Formula	Symmetry	System	Method	Result
ordered Zr0.5Ti0.5	P-3m1	(10-10) face, slab thickness = 7.9 Å	DFT (PBE)	density of states N(E) averaged over approximately EF ± 0.2 eV 1.458 states/eV per atom
strontium ruthenium niobium oxide Sr2RuNbO6	I4/m	(1 0 0) face, slab thickness = 11.1 Å	RPBE	magnetic moment per atom 0.10 Bohr magnetons per atom
hafnium zirconium titanium nitride HfZr2TiN4	P2/m	S-for-N substitution (S_N) (next to 2 Hf, 1 Ti and 3 Zr), with 12.5% sulfur	r2SCAN meta-GGA	lattice parameter a 5.591 Å; lattice parameter b 3.261 Å; c-axis length 5.621 Å; average of the 6 shortest interatomic distances from the doping site 2.468 Å; relative change in volume per atom 6.835 %
infinite-layer CaCuO2	-	-	optB88-vdW	density of states N(E) averaged over approximately EF ± 0.4 eV 0.166 states/eV per atom